{"compound": "NH2/H-terminated Si(100)-(2×1) (one of each per dimer, all NH2 on the same side of the dimer row)", "system": "band of the antisymmetric N-H stretch of NH2 bonded to Hf and Si (one mode per cell) at the reacting site after the step N-H* + Hf(NEtMe)4 → N-Hf(NEtMe)3* + HNEtMe, cell area 1.2 nm²", "method": "DFT (PBEsol)", "remark": "the product may have lower forms", "harmonic wavenumber [cm-1]": 3379}
{"compound": "bare Mo(110)", "system": "band of the bend of CH bonded to two C and Mo (mixed with the C-C stretch of CH bonded to two C and Mo; bend of CH bonded to two C and two Mo; the highest in wavenumber of 3 such; one mode per cell) at the reacting site after the step C5H5* → C5H4* + H* (earlier: Cp is adsorbed alone), 1.1 nm² cell", "method": "DFT (PBEsol)", "remark": "such values missed their lab check in r2SCAN+rVV10; the product may have lower forms", "harmonic wavenumber [cm-1]": 1343}